DFT results

According to DFT (PBEsol), orthorhombic Ta2NbHfO8 (Pmmm) has a volume per atom of 11.9 Å^3/atom.

According to DFT (PBEsol), the (100) surface of stannite Ag2CdGeSe4 (I-42m) (11.7 Å film) has a CBM depth below vacuum of 5.05 eV.

At the GAM level, tetragonal ScZr5Zn4 (P4/mmm) shows a near-Fermi-level density of states (DOS, window half-width ≈ 0.4 eV) of 0.797 states/eV per atom.

According to DFT (PBEsol), Ba4ZnCd3O4S4 (Cm) has a volume per atom of 22.7 Å^3/atom.

At the v2-sregTM level, cubic Ba2AuCu(110) surface (Fm-3m) (11.0 Å thick film) shows a WF of 2.38 eV.

At the HSEsol level, tetragonal MgLa2Au3Ga4 (P-4m2) shows a near-Fermi-level density of states (DOS, window half-width ≈ 0.4 eV) of 0.412 states/eV per atom.

At the hybrid DFT (HSE06) level, In5Ga2AlN8 (P3m1) shows a calculated largest gap near EF of 1.285 eV and a calculated energy separation between the highest filled and lowest empty states of 1.285 eV.

At the DFT (r2SCAN) level, V4AuAsN2 (P-6m2) shows a near-Fermi-level density of states (DOS, window half-width ≈ 0.2 eV) of 0.765 states/eV per atom.